Computed values

*CH₃ → *CH₂ + *H on t-WSi₂(112) (tetragonal phase, Si-terminated) | r²SCAN+rVV10//rev-vdW-DF2 (remark: not checked against measurements; the surface itself rearranges) | ΔE_rxn (species adsorbed separately): 0.34 eV